Simulation summary

PdSe (space group Fm-3m)
functional: HSE06
density of states within about 0.2 eV of the Fermi level: 0.467 states/eV per atom
mean Fermi velocity: 11.08 10⁵ m/s